compound, symmetry, case, theory, result
KMn2Fe8GaAs4, P2/m, -, DFT-r2SCAN, net moment 1.8 μB/atom
HfMnSi, Pnma, -, DFT-r2SCAN, energy of formation -0.7 eV/atom
CuCrO4, Cmcm, (010) surface, r2SCAN+U, ionization energy 8.5 eV
Ag2Te3O8, P212121, -, DFT-r2SCAN, energy of formation -0.8 eV/atom
RuSbAs, Pmn21, -, DFT-r2SCAN, energy of formation -0.3 eV/atom
Al2SiO, R-3m, -, DFT-r2SCAN, energy of formation -1.0 eV/atom
Zr3FeSb3, Cmc21, (010) surface, DFT-r2SCAN, surface energy 1.0 J/m2
Mg10Sb2Te7(001), I-4m2, -, r2SCAN+rVV10, surface energy 0.6 J/m2